Simulation summary

We ran r²SCAN-D4//PBE0-D3(BJ) on the gas-phase reaction TaI5 + H2S → TaI4(SH) + HI (remark: not checked against measurements) and found that its reaction enthalpy at 298 K is 13.0 kJ/mol.